Computed values

Neutral H at an interstitial site (H_i) in Al3CuRu (No. 107) (supercell size: 25 atoms) was studied in r2SCAN, where its DOS near E_F (about ±0.4 eV) equals 0.291 states/eV per atom.